Simulation summary

crystal; symmetry; theory; remark; mixing energy relative to K2PbSb2 and K2PbBi2 in the Ibam structure [meV atom⁻¹]
K4Pb2BiSb3; Cm; HSE; -; 0.643
K4Pb2Bi3Sb; Cm; optB86b-vdW; doubtful: it includes the strain energy of another functional's geometry; 0.468